Calculated properties

formula	space group	case	method	remark	Debye temperature derived from elastic moduli [K]	experiment
tetragonal HfTaB2	P4/mmm, #123	at the lattice parameters of HfTaC2	r2SCAN	-	519.4	-
bcc Fe	-	-	optB88-vdW	-	483.6	Debye temperature 460 K (α, calorimetric, specific heat)
CaLa2Se4	I-42d	-	PBEsol	-	274.4	-
TiZn2	I4/mmm	-	PET-OMat-S (machine-learned potential)	-	368.6	-
Pb2AlTaO6	P4/mmm	-	r2SCAN	-	498.5	-
monoclinic Sc2InAlN4	C2/m, #12	-	PBE	-	692.1	-
rocksalt InN	Fm-3m, #225	-	LDA	-	507.2	InN (P63mc): Debye temperature 660 K (calorimetric, fit over narrow temperature range, heat capacity Debye fit)
rhombohedral ZrGe4SiN8	R3m, #160	-	PBEsol	-	662.8	-
hexagonal ordered Sn0.5Ge0.5	P63/mmc, #194	-	GFN1-xTB (tight binding)	-	265.4	-
cubic Ba2GaTaO6	Fm-3m, #225	-	PBEsol	-	476.7	-
cubic Ni	Fm-3m, #225	-	PBEsol	-	513.1	Debye temperature 450 K (calorimetric, low-temperature limit)
Zn4Se3Te	Pmm2	-	PBEsol	-	259.0	-
cubic Cd3MnO4	Pm-3m, #221	-	MACE-MPA-0 (machine-learned potential)	-	359.1	-
FeB-type ThSi	-	-	PBEsol	-	248.7	-
hexagonal ordered Hg0.5Zn0.5S	P63mc, #186	-	PBE+D3(BJ)	-	217.1	-
monoclinic InGa3AlSbAs4	Cm, #8	-	MACE-MPA-0 (machine-learned potential)	-	261.5	-
orthorhombic ordered Cd0.5Zn0.5P2	F222, #22	at the lattice parameters of CdZnAs4	PBE	-	268.5	-
Cd5MgS5Se	P31m	-	r2SCAN	-	222.4	-
orthorhombic Si3GeSn2	Imm2, #44	-	MACE-MPA-0 (machine-learned potential)	-	256.0	-
rhombohedral In3BP2As2	R3m, #160	-	r2SCAN	-	288.9	-
orthorhombic ordered Sc0.75In0.25N	Pmmm, #47	-	r2SCAN+rVV10	-	749.1	-
tetragonal CrN	I4/mmm, #139	-	PBEsol	-	765.9	-
tetragonal ZrAlC2	P4/mmm, #123	-	PBEsol	-	672.1	-
delta-WN	P-6m2	-	PBE	-	495.6	-
orthorhombic In3PAsSb	Imm2, #44	-	PET-OMat-S (machine-learned potential)	-	222.7	-
rhombohedral MgGeN2	R-3m, #166	-	PET-OMat-S (machine-learned potential)	-	788.6	-
PbGe3	C2/m	-	PBE	-	215.7	-
R8 Si	R-3	-	WC	doubtful	614.7	Si (Fd-3m): Debye temperature 645 K (single crystal, 280 K)
BaBe3O4	P-62c	-	r2SCAN	-	647.6	-
monoclinic GeTi2O6	C2, #5	-	PBE	-	295.6	-
Al4PAs2Sb	Pmm2	-	MACE-MPA-0 (machine-learned potential)	-	358.0	-
rhombohedral ordered Cd0.5Hg0.5Se	R3m, #160	-	MACE-MPA-0 (machine-learned potential)	-	151.7	-